Simulation summary

compound & system & method & remark & result \\
\hline
Si(100)-(2×1), with one Cl on each dimer atom & etch step (*Si)2(*SiCl)CCl + Cl(g) → (*Si)(*SiCl)CCl2 + *Si• (Cl• breaking the C-Si back bond, from the C side; C in place of the reacting Si atom), 1.18 nm² cell & r2SCAN+rVV10 & not checked against measurements; without the halogen atom's spin-orbit coupling & pre-reaction adsorption energy, negative for a bound state -0.36 eV \\
pristine bixbyite In2O3(111) & etch step Br2(g) → Br (on 1 O) + Br (on 2 In) (Br2 breaking its Br-Br bond), cell area 1.78 nm² & r2SCAN+rVV10 & not checked against measurements & pre-reaction adsorption energy (negative = favorable) -0.88 eV; energy change on forming the product from the separated reactants -1.57 eV \\
hydroxylated monoclinic ZrO2(001), with 7.5 bridging OH per nm² & reaction O-Zr(C5H5)(NMe2)2* + H2O → O-Zr(C5H5)(NMe2)(OH)* + HNMe2 (co-reactant's ligand exchange; following O-H* + ZrCp(NMe2)3 → O-Zr(C5H5)(NMe2)2* + HNMe2; the grafted Zr is bonded to two O and one OH of the surface), 1.07 nm² cell & RPBE//r2SCAN+rVV10 & not checked against measurements & adsorption energy prior to reaction (negative values indicate binding) -0.19 eV; reaction energy from separated reactants to separated products -1.44 eV; overall reaction energy at the most favourable site found (isolated reactants → isolated products) -2.01 eV; ΔE (separated reactants → adsorbed products, before desorption) -0.62 eV; ΔE for desorption of the volatile product -0.82 eV \\
(110) surface of germanium with every outermost atom terminated by a single hydrogen atom & etch step (*Ge)(*GeH)2Ge• + XeF2(g) → (*Ge)(*GeH)2GeF + XeF(g) (the dangling bond taking F from XeF2), cell area 1.36 nm² & rev-vdW-DF2//r2SCAN+rVV10 & not checked against measurements & pre-reaction adsorption energy (negative = favorable) -0.32 eV \\
fivefold-coordinated site on the α-AlF3 (01-12) surface & ligand transfer F* + AlH(CH3)2 → H* + AlF(CH3)2, which hands H to a top Al atom (originally bonded to 5 F), 1.92 nm² supercell & ωB97M-V//r2SCAN+rVV10 & not checked against measurements & pre-reaction adsorption energy, negative for a bound state -2.44 eV; reaction energy from the separated reactants to the separated products 0.41 eV; reaction energy before product desorption, relative to the separated reactants -2.03 eV; desorption energy of the gaseous reaction product 2.44 eV \\
(01-12) facet of InF3 & ligand transfer F* + AlCl(CH3)2 → CH3* + AlFCl(CH3), which hands CH3 to a top In atom (originally bonded to 6 F; already with 1 CH3 in place of as many F), 1.17 nm² supercell & ωB97M-V//r2SCAN+rVV10 & not checked against measurements & pre-reaction adsorption energy, negative for a bound state -2.36 eV; ΔE_rxn (separated reactants → separated products, lowest-energy surface configuration found) -0.18 eV \\
hydroxylated Al2O3(0001) of the α phase, with 15.3 bridging OH groups per nm² & reaction O-H* + SiHMe(OEt)2 → O-SiHMe(OEt)* + EtOH (first ligand exchange), cell area 1.37 nm² & HSE06-D3(BJ)//r2SCAN+rVV10 & not checked against measurements & adsorption energy prior to reaction (negative values indicate binding) -1.01 eV; reaction energy from separated reactants to separated products -0.37 eV; overall reaction energy at the most favourable site found (isolated reactants → isolated products) -0.60 eV; ΔE (separated reactants → adsorbed products, before desorption) -1.16 eV; ΔE for desorption of the volatile product 0.79 eV \\
adsorbate-free Au(111) & reaction SiH4 → SiH3* + H* (dissociative adsorption), 1.16 nm² supercell & rev-vdW-DF2//r2SCAN+rVV10 & not checked against measurements & adsorption energy prior to reaction, negative for binding -0.23 eV; E(product) − E(separated reactants) -0.15 eV; reaction energy relative to the separated reactants, product at the best site found -0.25 eV \\